{"compound": "m-ZrO2 (010) slab in vacuum (P21/c, 5 cation layers)", "system": "bare", "method": "r2SCAN+rVV10", "remark": "not checked against measurements; it may have no barrier to the lower form; only metastable", "abs. IP polar displacement, cations vs. anions, film center [Å]": 0.040, "size of the out-of-plane polar shift between the cation and anion sublattices in the middle of the film [Å]": 0.020}